First-principles data

PBEsol on HSE06 geometries gives the complex formed by a fluorine-on-oxygen substitution and a strontium-on-hafnium substitution (F_O–Sr_Hf) in ordered Hf0.5Zr0.5O2 (space group Pc) (polar orthorhombic phase, Hf and Zr in alternate (001) planes, charge 0, spin 1/2, on the O site with 2 Hf and 1 Zr at a mean 2.11 Å, about C1 symmetry, nucleus: Sr with 1 F at 2.25 Å and 7 O at 2.31 to 3.13 Å, part of the defect, 4.67 Å from the atom with the most spin) (remark: this charge is never the stable one; the defect's images may have set the spin's place) a ⁸⁷Sr QCC (eQV_zz/h) of -21.3 MHz and a ∫(ρ↑ − ρ↓) dV over the atom's Voronoi cell of 0.008 electrons.
DD-PBE0 on HSE06 geometries predicts that Ru on Ti's site in tetragonal SrTiO3 (space group I4/mcm) (charge 0, spin 1, about C1 symmetry, nucleus: Sr with 12 O at 2.65 to 2.87 Å, 3.39 Å from the atom with the most spin) (remark: some of the distortion may be the host's own; the sign means little, as η is near 1) has a ⁸⁷Sr QCC (eQV_zz/h) of 2.84 MHz.